## Ce₂MnScS₆ in #146
r2SCAN results
magnetisation: 0.30 T
spin polarisation at Fermi level: 100 %

## Mg₄ScS₅ in #139
r2SCAN results
shear modulus: 55.3 GPa
Young's modulus: 136 GPa
Poisson ratio: 0.23
density: 2.84 g/cm³
hydrostatic bulk modulus: 83.8 GPa
universal anisotropy index: 0.13